adsorbate-free hexagonal-phase La2O3(0001), ordered monolayer of the carboxylic acid C7H6O2 (R-COOH → RCOO* + H*, R = phenyl, H* on a surface anion), 2.99 molecules/nm², 2 per cell by rev-vdW-DF2 (remark: includes a rearrangement of the surface) -> mean number of bonds to the surface 4 per molecule, mean bond length from the molecule's O to the surface's La 2.79 Å
bare Rh(111), ordered monolayer of the alkyne C8H6 (R-C≡CH → RCC* + ½ H2, R = phenyl), 3.22 molecules per nm², 1 per cell by rev-vdW-DF2 -> mean number of bonds to the surface 5 per molecule, mean bond length from the molecule's C to the surface's Rh 2.06 Å
pristine AlN(10-10), ordered monolayer of the thiol C2H6S (R-SH → RS* + H*, R = ethyl, H* on a surface anion), 3.24 molecules/nm², 1 per cell by rev-vdW-DF2 -> mean number of bonds to the surface 2 per molecule, mean bond length from the molecule's S to the surface's Al 2.48 Å
bare anatase TiO2(101), ordered monolayer of the thiol C6HF5S (R-SH → RS* + H*, R = pentafluorophenyl, H* on a surface anion), 2.07 molecules per nm², 2 per cell by rev-vdW-DF2 -> mean number of bonds to the surface 2 per molecule, mean bond length from the molecule's S to the surface's Ti 2.46 Å, mean bond length from the molecule's F to the surface's Ti 2.55 Å
pristine NiAl(110), ordered monolayer of the carboxylic acid C3H6O2 (R-COOH → RCOO* + ½ H2, R = ethyl), 3.46 molecules/nm², 2 per cell by rev-vdW-DF2 -> mean number of bonds to the surface 2 per molecule, mean bond length from the molecule's O to the surface's Al 1.90 Å
Si(110) with every atop Si site capped by one H atom, ordered monolayer of the alkene C8H8 (Si-H* + R-CH=CH2 → Si-CH2CH2R*, R = phenyl), 3.19 molecules/nm², 2 per cell by rev-vdW-DF2 -> mean number of bonds to the surface 1 per molecule, mean bond length from the molecule's C to the surface's Si 1.92 Å